Simulation summary

Calculations on a neutral Mo_W center in WMoAs2Br2 (space group P3m1) (24-atom cell, from the pure elements) with rev-vdW-DF2 yield a formation energy of -0.6 eV.
Calculations on In substituting for Hg (site 1 of 3) in Hg5Zn2Te7 (space group F222) (1 in 10) with PBEsol (remark: doubtful: it relaxed to a cell whose proportions differ from the given one's by over 8%) yield a substitution energy of 0.2 eV.